gaseous AlOF2⁺, triplet, cation of: difluorooxoaluminium
functional: ωB97X-D3(BJ)
zero-point vibrational energy: 0.175 eV